Calculated properties

Q: What does transition-state theory on RPBE with r²SCAN+rVV10's prefactor give for Cu/Cu(111), single adatom at an A-type step with alternating Cu and In edge atoms (remark: the same calculation in r2SCAN+rVV10 missed its lab check on barriers; the adatom is metastable, as it's lower once it enters or rearranges the surface; the added element's arrangement is assumed)?
A: The per-path rate constant for interlayer hopping down the step at 25 °C is 130000 s⁻¹, the per-path rate constant for interlayer hopping down the step at 100 °C is 4.6e+06 s⁻¹, the per-path rate constant for interlayer hopping down the step at 250 °C is 2.6e+08 s⁻¹ and the per-path rate constant for interlayer hopping down the step at 400 °C is 2.4e+09 s⁻¹.

Task: estimate the transition-state theory on r²SCAN+rVV10 with PBEsol's prefactor result for a single Ru adatom at an A step (with a square microfacet), with Bi in every third site of its edge, of Ru(0001) (remark: this method missed its lab check on barriers; the adatom is metastable, as it's lower once it enters or rearranges the surface; functionals disagree on its spin; the slab's magnetism may be an artefact; the added element's arrangement is assumed).
Answer: per-path rate constant for interlayer hopping down the step at 25 °C 0.33 s⁻¹, per-path rate constant for interlayer hopping down the step at 100 °C 140 s⁻¹, per-path rate constant for interlayer hopping down the step at 250 °C 140000 s⁻¹ and per-path rate constant for interlayer hopping down the step at 400 °C 6.3e+06 s⁻¹